ScZr5Rh6 in Cmmm, (010) surface, 20.7 Å film / GGA-PBEsol / computed band gap 0.00 eV
B₄Ta₃ in Immm, Se_{B} defect (9-fold site), 1 out of 20 / SevenNet-l3i5 (machine-learned potential) / substitution energy 3.86 eV
ordered W₀.₇₅Mo₀.₂₅S₁.₂₅Te₀.₇₅ in P3m1, Sc_{W} defect (site 1 of 3), 1 out of 9 / optB88-vdW (remark: doubtful: it includes the strain energy of another functional's geometry) / substitution energy -1.41 eV
Ni₃Pt₂ in R3̄m, Pd_{Pt} defect, 1 out of 14 / r2SCAN meta-GGA / density of states within about 0.4 eV of the Fermi level 0.869 states/eV per atom / spin polarisation near the Fermi level -60.50 % / net spin moment of the cell 21.36 μB / largest spin moment on one atom 1.022 μB
Ba₃Ca₂O₆Sr in P6̄2m / rigid-ion Morse (force field) / transverse speed of sound in a polycrystal 2.497 km/s / elastic Debye temperature 319.5 K
Sc6As2S in C2/m, (110) surface, 14.1 Å film / PET-OMat-S (machine-learned potential) / surface energy 1.26 J/m²
AlBa₂O₆Ru in R3̄m / r²SCAN+D3(BJ) (remark: not the ground state) / largest spin moment on one atom 1.710 μB
ordered ScTa₀.₅Nb₀.₅O₄ in P2, Cd_{Sc} defect (site 2 of 2), 1 out of 4 / WC / computed widest gap near the Fermi level 3.559 eV / computed gap between filled and empty levels 0.000 eV
B2 CaPd, (110) face, 12.3 Å thin film / HISS / computed band gap 0.00 eV
GeO₈Zr₃ in I4̄2m / WC / computed widest gap near the Fermi level 3.995 eV / computed gap between filled and empty levels 3.995 eV
Cu₄MgPt in F4̄3m, Ag_{Mg} defect, 1 out of 4 / rev-vdW-DF2 / density of states within about 0.4 eV of the Fermi level 0.351 states/eV per atom
CdPb₂S₂Se in P1 / GGA-PBEsol (remark: doubtful: it relaxed to a cell whose proportions differ from the given one's by over 8%) / mean electron mass 0.22 electron masses
BeO in P42/mnm, Pt substituting for Be, 6.25% Pt / B3LYP / computed gap between filled and empty levels 2.424 eV / net spin moment of the cell 2 μB / largest spin moment on one atom 1.121 μB
NbMoSn2S8 in Pmm2 / rev-vdW-DF2 / density of states within about 0.4 eV of the Fermi level 0.477 states/eV per atom
Nb₃Ni₈Rh₄W in I4/mmm / DFT-LDA (remark: doubtful: it includes the strain energy of another functional's geometry) / energy of formation -0.28 eV per atom
NaBa3Nb2O9 in P-3m1, F substituting for O (next to 2 Nb), 1 in 18 / r2SCAN meta-GGA / density of states within about 0.4 eV of the Fermi level 0.432 states/eV per atom
Bi₂Fe in I4/mcm, Sn_{Bi} defect, 1 out of 16 / DFT-LDA (remark: doubtful: it includes the strain energy of another functional's geometry) / substitution energy -0.44 eV
InTi₃ in Pm3̄m, neutral Ti_{In} defect, in the indium-rich limit, using a cell of 32 atoms / PET-OMat-S (machine-learned potential) / defect formation energy 0.76 eV
α-Cu3V2O8 in P-1, Bi substituting for Cu (4-fold site), 1 in 6 / GGA-PBEsol / substitution energy -1.26 eV
ordered Mg₁.₅Zn₀.₅IrSi in P3m1, Mn_{Mg} defect (next to 4 Ir, 4 Mg and 3 Si), 1 out of 12 / rVV10 / density of states within about 0.4 eV of the Fermi level 0.282 states/eV per atom / spin polarisation near the Fermi level 6.68 % / net spin moment of the cell 3.967 μB / largest spin moment on one atom 3.678 μB
zircon O₄ScV, Pt_{Sc} defect, 1 out of 6 / HSE06 hybrid DFT / substitution energy 11.07 eV
Al₅TiW₂ in P4/mmm, neutral Al_{Ti} defect, supercell size: 32 atoms, reference: pure elements / HSE06 hybrid DFT (remark: doubtful: it includes the strain energy of another functional's geometry) / defect formation energy 0.25 eV
LaRh₆Sn₄ in P6̄m2, Ir_{Rh} defect (12-fold site), 1 out of 18 / GGA-PBEsol / density of states within about 0.4 eV of the Fermi level 0.489 states/eV per atom
RuRhCoAl3 in P3m1, (11-20) surface, 4.1 Å film / r2SCAN meta-GGA / mean distance to the nearest neighbour 2.517 Å / distance between the film's outermost nuclei 2.740 Å / shortest distance between two atoms 2.515 Å